DFT results

r²SCAN (on a learned potential's structures, which DFT didn't relax again where its forces were small, with any size correction from that potential's own relaxations) predicts that lithium gadolinium double molybdate (I4̄) (ion: H, by: interstitial, directions: 3) (remark: here with no correction for the supercell's size) has a 3D migration barrier of interstitial H of 0.934 eV.